Formula  Space group  Case  Functional  Remark  Result  expt.
NbSi$_{4}$CGe$_{4}$  R3m  -  PBEsol  -  electronic density of states near the Fermi level (within about 0.2 eV) 0.442 states/eV per atom  -
Pd  Fm-3m  -  PBEsol  -  electronic density of states near the Fermi level (within about 0.2 eV) 2.133 states/eV per atom; Fermi-surface average of v$_{F}$ 2.985 10⁵ m/s; isotropic shear modulus μ (Hill approximation) 53.30 GPa; Hill Young's modulus E$_{H}$ 147.2 GPa; stiffness matrix element C11 246.8 GPa; stiffness matrix element C12 186.2 GPa  shear modulus = 44.1 GPa (polycrystal, 293 K), Young's modulus = 117 GPa (fcc), C11 = 224 GPa (fcc), C12 = 177.1 GPa (single crystal, 293 K, ultrasonic)
FeGa  Pm$\bar{3}$m  constrained to the RuGa lattice  LDA  -  electronic density of states near the Fermi level (within about 0.2 eV) 1.323 states/eV per atom; Fermi-surface average of v$_{F}$ 2.410 10⁵ m/s; DOS spin polarization near E$_{F}$ -73.40 %; maximum site-projected spin moment 0.809 μB  -
HfWCo$_{2}$  P4/mmm  -  LAK  -  electronic density of states near the Fermi level (within about 0.2 eV) 0.749 states/eV per atom; Fermi-surface average of v$_{F}$ 3.628 10⁵ m/s  -
ordered Ta$_{0.5}$Nb$_{0.5}$Ru  Pmmm  -  LAK  -  electronic density of states near the Fermi level (within about 0.2 eV) 0.984 states/eV per atom; Fermi-surface average of v$_{F}$ 4.408 10⁵ m/s  -
Pd3Sn  P-6m2  -1.2% biaxial strain in the (0001) plane  revTPSS  -  electronic density of states near the Fermi level (within about 0.2 eV) 0.701 states/eV per atom; Fermi-surface average of v$_{F}$ 3.977 10⁵ m/s  -
ZrPt$_{2}$Se$_{6}$  P$\bar{3}$m1  under biaxial strain of -1.2% in the (0001) plane  GFN1-xTB (tight binding)  doubtful: it relaxed to a cell whose proportions differ from the given one's by over 8%  electronic density of states near the Fermi level (within about 0.2 eV) 0.772 states/eV per atom; E(ε) − E(0) 1.864 meV atom⁻¹; average in-plane stress (σ$_{xx}$ + σ$_{yy}$)/2 (tensile > 0) -1.324 GPa  -
Zn$_{3}$TlPAs$_{2}$  P$\bar{6}$m2  under biaxial strain of +1% in the (0001) plane  TPSS  -  electronic density of states near the Fermi level (within about 0.2 eV) 0.522 states/eV per atom  -
rock-salt HfN  -  -  LDA  -  electronic density of states near the Fermi level (within about 0.2 eV) 0.296 states/eV per atom; Fermi-surface average of v$_{F}$ 11.11 10⁵ m/s  -
SiPb  P6$_{3}$mc  -  vdW-DF  -  electronic density of states near the Fermi level (within about 0.2 eV) 0.083 states/eV per atom  -
Cu3AsSe4  I-42m  +2% biaxial strain in the (001) plane  r2SCAN  -  electronic density of states near the Fermi level (within about 0.2 eV) 0.274 states/eV per atom; E(ε) − E(0) 3.698 meV atom⁻¹; average in-plane stress (σ$_{xx}$ + σ$_{yy}$)/2 (tensile > 0) 1.397 GPa  -
SnSe  Pm$\bar{3}$m  -  WC  -  electronic density of states near the Fermi level (within about 0.2 eV) 0.507 states/eV per atom; Fermi-surface average of v$_{F}$ 7.623 10⁵ m/s  -
hexagonal NiS  -  -  optB88-vdW  -  electronic density of states near the Fermi level (within about 0.2 eV) 0.693 states/eV per atom; Fermi-surface average of v$_{F}$ 3.271 10⁵ m/s  -
CdSbSnI  Pmmn  -  vdW-DF-cx  -  electronic density of states near the Fermi level (within about 0.2 eV) 0.379 states/eV per atom  -
BaN$_{2}$  I4/mmm  -  PBEsol+D3(BJ)  -  electronic density of states near the Fermi level (within about 0.2 eV) 0.531 states/eV per atom; Fermi-surface average of v$_{F}$ 5.799 10⁵ m/s  -
YAuOSe  R3m  constrained to the YAgOSe lattice  PBEsol  doubtful  electronic density of states near the Fermi level (within about 0.2 eV) 0.316 states/eV per atom  -
Fe$_{3}$RhN  Pm$\bar{3}$m  -  PBEsol  doubtful  electronic density of states near the Fermi level (within about 0.2 eV) 1.102 states/eV per atom; stiffness matrix element C11 366.4 GPa; stiffness matrix element C12 119.6 GPa; Hill-averaged Poisson ratio 0.286; polycrystalline P-wave velocity 6.188 km s⁻¹  -
Cr$_{2}$Tl  I4/mmm  under biaxial strain of +3% in the (001) plane  PBEsol  -  electronic density of states near the Fermi level (within about 0.2 eV) 0.998 states/eV per atom; Fermi-surface average of v$_{F}$ 2.814 10⁵ m/s; E(ε) − E(0) 16.05 meV atom⁻¹; average in-plane stress (σ$_{xx}$ + σ$_{yy}$)/2 (tensile > 0) 6.147 GPa  -
TaWC$_{2}$  R$\bar{3}$m  -  PBE  -  electronic density of states near the Fermi level (within about 0.2 eV) 0.367 states/eV per atom; Fermi-surface average of v$_{F}$ 7.584 10⁵ m/s  -
Pr$_{2}$O$_{3}$  P$\bar{3}$m1  ε_[0001] = -0.5%, uniaxial  WC  -  electronic density of states near the Fermi level (within about 0.2 eV) 1.882 states/eV per atom; DOS spin polarization near E$_{F}$ 100 %; maximum site-projected spin moment 1.907 μB  -
Zn$_{2}$LaTaN$_{4}$  I$\bar{4}$m2  at a pressure of 6 GPa  LDA  -  electronic density of states near the Fermi level (within about 0.2 eV) 0.022 states/eV per atom  -
ordered TaSi$_{0.5}$Ge$_{0.5}$  Pmmm  -  r2SCAN  -  electronic density of states near the Fermi level (within about 0.2 eV) 0.412 states/eV per atom; Fermi-surface average of v$_{F}$ 7.907 10⁵ m/s  -
Ca2Al3As3  P4mm  -  PBEsol  -  electronic density of states near the Fermi level (within about 0.2 eV) 0.247 states/eV per atom  -
GeInSbTe$_{4}$  I$\bar{4}$m2  -  PBE  doubtful  electronic density of states near the Fermi level (within about 0.2 eV) 0.321 states/eV per atom  -